Simulation summary

* regular C-C bond with added 2 F near the interface of SiO2 on the polar faces of 4H-SiC (model 4), 1.1 Å into the 4H-SiC from interface 1, the Si face, (0001), of 4H-SiC against SiO2: DFT-HSE06 (remark: one site in one model; the passivant doesn't stay bonded at the defect; the defect moves or rebonds away from this site) total spin magnetization in charge state +1 1 Bohr magnetons, max. Hirshfeld spin per atom (C, q = +1) 0.52 Bohr magnetons
* Ag_Te point defect in suspended monolayer 2H-MoTe₂: DFT-HSE06 (remark: such sites, shapes and spins missed their lab check) total magnetic moment (spin only) in charge state -1 2 Bohr magnetons, d_NN(Ag–Mo), q = -1 2.83 angstrom, Bader charge of the Ag atom in charge state -1 -0.07 e